Calculated properties

formula; case; theory; remark; result
Si(100)-(2×1), with one H on each dimer atom; reaction Si-H* + MoOCl4 → Si-(MoOCl4·H)*, 1.18 nm² cell; optB88-vdW//r2SCAN+rVV10; "r2SCAN+rVV10 missed its lab check on barriers; an electron probably moves on adsorption"; activation energy E_a referenced to the adsorbed state 0.77 eV
α-cristobalite SiO2(101) surface with a single-silanol density of 4.9 nm⁻²; "reaction O-Hf(OMe)3* + H → O-Hf(OMe)2* + MeOH (ligand's removal by a hydrogen atom; following O-H* + Hf(OMe)4 → O-Hf(OMe)3* + MeOH; the grafted Hf is bonded to one O and one OH of the surface), surface supercell of 1.63 nm²"; ωB97M-V//r2SCAN+rVV10; not checked against measurements; "E_a (relative to the adsorbed state) 0.42 eV; apparent activation energy (TS relative to the separated reactants) 0.50 eV; barrier for the back reaction of the adsorbed products 0.43 eV; max(E_j − E_i) over all states i and later states j of the reaction path, including the desorbed state 0.79 eV"